Calculated properties

| Formula | Symmetry | Case | Method | Remark | Result |
|---|---|---|---|---|---|
| hydroxylated monoclinic (-111) HfO$_{2}$ with surface densities of 2.3 × 10¹⁴ cm⁻² terminal OH, 2.3 × 10¹⁴ cm⁻² bridging OH and 2.3 × 10¹⁴ cm⁻² H$_{2}$O | - | Mo atom (bonded to 6 F, and to 2 O of the surface) of intact adsorbed MoF6, coverage 0.76 per nm² | PBEsol ΔSCF on r2SCAN+rVV10 geometries | its lab check passed, but had no case like this; its calibration, in a metal, may not carry over; a bond of the surface opens; less sure, as electrons probably drifted into a level that the hole pulls down; functionals disagree widely; less sure for a transition metal in a compound | core-level Mo 3d5/2 binding energy (from the vacuum level of the adsorbate-free surface, calibrated to one measured line) 238.75 eV |
| ZrO$_{2}$ in the antipolar Pbca structure with a cation-site Sn doping level of 6.25% | - | clamped to the polar phase's (001) plane at 0% biaxial strain, in its own lowest orientation, one quasi-random Zr30Sn2O64 cell | HSE06 on r2SCAN+rVV10 geometries | not checked against measurements | calculated band gap (counting any defect levels) 5.29 eV |
| amorphous In-Ga oxide (In:Ga = 2:1) | - | H atom (neighbours Ga at 1.61 Å (which has 3 O), In at 2.09 Å (5 O); nearest O at 2.52 and 2.66 Å) at an O vacancy holding one H (charge +1; as H on metal; the missing O was bonded to 2 In and 1 Ga; nearest metals Ga at 1.9 Å, In at 2.3 Å, In at 2.6 Å, In at 3.2 Å and In at 3.4 Å) | LAK on r2SCAN geometries | such values missed their lab check, which had only other elements; a learned potential made the glass | quadrupole coupling C_Q of ²H 0.075 MHz; field-gradient asymmetry η 0.23 |
| a-InGaZnO (In:Ga:Zn = 3:1:1) | - | H atom (neighbours In at 1.75 Å (which has 4 O), In at 2.44 Å (5 O); nearest O at 2.36 and 2.48 Å) at an O vacancy with one H 2.7 Å away (charge -1; as H on metal; the missing O was bonded to 4 In; the metals nearest to the vacant site are In at 1.9 Å, In at 2.3 Å, In at 2.6 Å, In at 2.7 Å and In at 2.8 Å) | HSE06 on r2SCAN geometries | such values missed their lab check, which had only other elements; a learned potential made the glass; it may ionize in a larger cell; metals trap two of the electrons, and in HSE06 such forms are almost never as stable as charge +1 | quadrupole coupling C_Q of ²H 0.053 MHz; field-gradient asymmetry η 0.26 |
| AlSe/PtSe$_{2}$ bilayer with AlSe in the GaSe structure on top, antiparallel, AbC BaaB stacking | - | sites lettered from the bottom, anions in capitals, strained to a common lattice | LDA | not checked against measurements | energy relative to AbC AccA stacking -0.44 meV per unit cell; interlayer spacing between the facing atomic planes 2.986 Å; electrostatic potential step (vacuum above minus below) 195.4 mV; interlayer shear mode of rigid layers 16.6 cm-1; interlayer breathing mode of rigid layers 29.1 cm-1 |
| monoclinic ZrO$_{2}$ | P2$_{1}$/c | C-Cl pair ($\mathrm{C_{O}}$–$\mathrm{Cl_{O}}$), charge 0, spin 1/2, on the O site with 4 Zr at a mean 2.21 Å and the O site with 3 Zr at a mean 2.09 Å, about C1 symmetry, nucleus: C with 4 Zr at 2.20 to 2.31 Å and 1 Cl at 2.49 Å, part of the defect and with the most spin | PBEsol on HSE06 geometries | this charge is never the stable one | isotropic ¹³C hyperfine coupling a 34.5 MHz; axial ¹³C hyperfine coupling b (A∥ = a + 2b) 51.1 MHz; net spin on the atom (in its Voronoi cell) 0.602 electrons |
| a-InGaZnO$_{4}$ (6.9 OH/nm²) | - | band of the O-H stretch of weakly hydrogen-bonded OH bonded to Ga (one mode per cell) at the reacting site after the step O-HfCl3* + H2O → O-HfCl2(OH)* + HCl (earlier: HfCl4 binds at O-H and loses Cl as HCl), 1.2 nm² cell | rev-vdW-DF2 | one small patch, and a learned potential made the glass; other bonds also changed, which the equation doesn't show; the product may have lower forms | mean length of the stretching bonds 0.979 Å |
| extra H atom at an interstitial site near the amorphous HfO$_{2}$/amorphous Al$_{2}$O$_{3}$ interface | - | 5.8 Å into the amorphous HfO2 from interface 1, bonded to 1 O at charge +1, bonded to 3 Hf at charge -1, Fermi level at the VBM of amorphous HfO2, against H2 molecules | r2SCAN | one site in one model; not checked against measurements | formation energy (charge +1) -2.61 eV |
| surface reaction BH$_{2}$OCH(CH$_{2}$N(CH$_{3}$)$_{2}$)(CH$_{3}$)(ads) → BHOCH(CH$_{2}$N(CH$_{3}$)$_{2}$)(CH$_{3}$)(ads) + H(ads) on Ni(111) | - | - | harmonic transition-state theory on optB88-vdW//rev-vdW-DF2 | the same calculation in rev-vdW-DF2 missed its lab check on barriers; a lower, chelated state may have been missed | log10 of the forward rate constant in s⁻¹ (200 °C) 13.0; log10 of the forward rate constant in s⁻¹ (300 °C) 13.1; log10 of the forward rate constant in s⁻¹ (400 °C) 13.1 |
| W(NtBu)2(NMe2)2 adsorbed on W(110), with half a layer of O in threefold hollows (2×1) | - | coverage 0.59 per nm², intact | r2SCAN+rVV10 | - | deformation energy of the surface 0.61 eV; deformation energy of the adsorbate 1.87 eV; interaction energy of the deformed adsorbate and surface -4.65 eV; nonlocal dispersion term of the adsorption energy -1.45 eV |
| dissociation of adsorbed NbBr$_{5}$ into adsorbed NbBr$_{4}$ and Br on the Nb-covered, Si-terminated NbSi$_{2}$(10-12) surface (16.9 Nb nm⁻²) | - | 1.53 nm² cell | harmonic transition-state theory on optB88-vdW//rev-vdW-DF2 | the same calculation in rev-vdW-DF2 missed its lab check on clean surfaces' barriers; the surface itself rearranges; counts from the reactant's rearranged layer; the layer is metastable; only an estimate, as no saddle converged; may be too fast, as any rise to the separated fragments isn't counted | log10 of the reaction probability per collision from the gas (300 °C) 0.0 |
| a-InGaZnO (In:Ga:Zn = 1:3:6) | - | O atom (neighbours Zn at 1.95 Å (which has 4 O), Ga at 1.96 Å (3 O), Zn at 1.98 Å (4 O), In at 2.21 Å (5 O); 3.21 Å from the defect) at an O vacancy (charge 0; the missing O was bonded to 1 Ga and 2 Zn; nearest metals Zn at 1.3 Å, Ga at 1.6 Å, Ga at 2.8 Å, Zn at 2.9 Å and Zn at 3.4 Å) | r2SCAN | not checked against measurements; a learned potential made the glass; with the core hole its sign may differ | initial-state O 1s binding-energy shift (relative to its element's mean in the defect-free film) 0.19 eV; initial-state O 1s binding-energy shift (relative to the same atom without the defect) 0.54 eV |
| Ni$_{2}$Al$_{3}$ | P-3m1 | - | r2SCAN | not checked against measurements | bulk ballistic conductance per area at 300 K (along [2-1-10]) 0.569 ×10¹⁵ S/m² |
| CC(O)CHC(CF$_{2}$)O* → CC(O)CHC(CF)O* + F* step on the (001) face of Al/Cu-terminated η2-CuAl, indexed with b < c < a | - | - | harmonic transition-state theory on r2SCAN+rVV10//rev-vdW-DF2 | the same calculation in rev-vdW-DF2 missed its lab check on barriers; the surface itself rearranges | log10 of the forward rate constant in s⁻¹ (200 °C) 11.5; log10 of the forward rate constant in s⁻¹ (300 °C) 11.7; log10 of the forward rate constant in s⁻¹ (400 °C) 11.9; log10 of the backward rate constant in s⁻¹ (300 °C, per site at unit coverages) -3.8 |
| C$_{2}$H$_{2}$(ads) → CHC(ads) + H(ads) on Al-terminated NiAl(100) | - | - | harmonic transition-state theory on r2SCAN+rVV10//rev-vdW-DF2 | the same calculation in rev-vdW-DF2 missed its lab check on barriers | log10 of the forward rate constant in s⁻¹ (200 °C) 0.5; log10 of the forward rate constant in s⁻¹ (300 °C) 2.7; log10 of the forward rate constant in s⁻¹ (400 °C) 4.3; log10 of the backward rate constant in s⁻¹ (300 °C, per site at unit coverages) 5.1; log10 of the reaction probability per collision from the gas (300 °C) 0.0 |
| reaction MoH2Cp2* → MoH2(cyclo[CCHCHCHCH])(Cp)* + H* on Mo(111) | - | - | harmonic transition-state theory on RPBE//rev-vdW-DF2 | an adsorbate's ring lies on the surface, and has nearly left its metal; it probably has a faster way to split; only an estimate, as no saddle converged; further bonds break past the saddle | log10 of the forward rate constant in s⁻¹ (200 °C) 2.2; log10 of the forward rate constant in s⁻¹ (300 °C) 4.2; log10 of the forward rate constant in s⁻¹ (400 °C) 5.6; log10 of the backward rate constant in s⁻¹ (300 °C, per site at unit coverages) -0.5 |
| hydroxylated hexagonal La$_{2}$O$_{3}$(0001) surface at a coverage of 10.0 OH nm⁻² | - | Zr atom (in C7H11NZr; bonded to N and 5 C, and to 3 O of the surface) of the adsorbed product of the step O-H* + O-Zr(C5H5)(NMe2)2* → (O)2Zr(C5H5)(NMe2)* + HNMe2 (earlier: ZrCp(NMe2)3 binds at O-H and loses NMe2 as HNMe2), coverage 0.83 per nm² | r2SCAN ΔSCF on r2SCAN+rVV10 geometries | not checked against measurements; one of several forms of this termination; the surface is metastable, as it has a lower form; the product may have lower forms; less sure for a transition metal in a compound | initial-state part of the Zr 3d5/2 shift (relative to Zr bonded to 3 N and 5 C in gaseous ZrCp(NMe2)3) -0.65 eV |
| a shorted capacitor of polar (Pca21) Hf0.5Zr0.5O2 (001) between RuAl(110) electrodes | - | 8 cation planes thick, ordered alloy, CsCl-type RuAl strained to fit the film, abrupt single-domain model, polarization counted from cubic fluorite, with 1 O removed for each outermost cation at its top interface, polarized away from the top interface | LDA on r2SCAN+rVV10 geometries | not checked against measurements; includes any change in the interface's reconstruction | energy change from the stoichiometric interface (relative to O2 at 0 K, uncorrected) 4.09 eV per O removed |
| gaseous VOF3 | - | name: trifluorooxovanadium | binary-encounter-Bethe (BEB) theory on G0W0 levels//ωB97X-D3(BJ) | not checked against measurements | electron-impact ionization rate coefficient (Maxwellian electrons, kT = 2 eV) 2.1e-17 m³/s; electron-impact ionization rate coefficient (Maxwellian electrons, kT = 3 eV) 3.6e-16 m³/s; electron-impact ionization rate coefficient (Maxwellian electrons, kT = 5 eV) 4.2e-15 m³/s; electron-impact ionization rate coefficient (Maxwellian electrons, kT = 10 eV) 3.3e-14 m³/s |
| reaction Ru(dmpd)2* → Ru(CH3C(CH)CHC(CH2)CH3)(dmpd)* + H* on Ru(10-15) precovered with 11.8 H per nm² | - | 1.69 nm² cell, dmpd: 2,4-dimethylpentadienyl | RPBE//rev-vdW-DF2 | - | energy of the transition state relative to the gas-phase reactant 1.33 eV |
| α-In$_{2}$Se$_{3}$-type monolayer of Ga$_{2}$S$_{2}$Se (S-Ga-S-Ga-Se from the bottom) | - | relaxed from a polar start, fourfold metal below and sixfold above | PBEsol with spin-orbit coupling | not checked against measurements | valence band maximum relative to the vacuum above (at Γ) -5.849 eV; conduction band minimum relative to the vacuum above (at Γ) -5.033 eV |
| w-AlN | - | Ca-Mg pair ($\mathrm{Ca_{Al}}$–$\mathrm{Mg_{Al}}$), charge +1, spin 3/2, about Cs symmetry, nucleus: Ca with 5 N at 2.20 to 2.75 Å, part of the defect, 2.2 Å from the atom with the most spin | DD-PBE0 on HSE06 geometries | a state with opposed spins is lower; the ground state is unsure; the isotropic part lacks core polarization | isotropic ⁴³Ca hyperfine coupling a -27.5 MHz; axial ⁴³Ca hyperfine coupling b (A∥ = a + 2b) 2.54 MHz |
| amorphous In-Ga-Zn oxide (In:Ga:Zn = 2:3:1) | - | Ga atom (bonded to 5 O; 3.43 Å from the defect) at an O vacancy holding two H (charge +2; as one H on metal and a hydroxyl; the missing O was bonded to 1 In, 2 Ga and 1 Zn; nearest metals Ga at 1.8 Å, Ga at 2.3 Å, In at 2.4 Å, Zn at 2.8 Å and Ga at 3.4 Å) | LAK on r2SCAN geometries | such values missed their lab check; a learned potential made the glass; the sign means little, as η is near 1 | quadrupole coupling C_Q of ⁷¹Ga 13.9 MHz |
| α-cristobalite SiO2(101) with 4.9 single silanols per nm² | - | band of the symmetric B-Cl stretch of Cl bonded to B (mixed with the skeletal bend at B bonded to two Cl and O; motion of the slab's own bonds; one mode per cell) at the reacting site after the step O-H* + BCl3 → O-BCl2* + HCl, 1.6 nm² cell | rev-vdW-DF2 | such values missed their lab check in r2SCAN+rVV10; the product may have lower forms; less sure, as it couples to atoms that were held | harmonic wavenumber 513 cm-1 |